DFT results

Task: estimate the r²SCAN result for F6LiMgRh [P4_2nm, No. 102].
Answer: Bader partial charge averaged over Li sites 0.92 e, Bader partial charge averaged over Mg sites 1.80 e, Bader partial charge averaged over Rh sites 1.69 e and Bader partial charge averaged over F sites -0.74 e

Task: estimate the r²SCAN result for Fe8TiZr3 [R3m, No. 160].
Answer: net magnetization 1.17 μB/atom

Q: What does r2SCAN+U+rVV10 give for Br6K4Mn [R-3c, No. 167]?
A: The hole effective mass in the ab plane is 3.7 m_0 and the effective mass of holes in the c direction is 3.6 m_0.

Q: What does r²SCAN give for GaNbZn [Amm2, No. 38]?
A: The real dielectric function ε1(633 nm) is 7.8 and the ε2 at 633 nm is 24.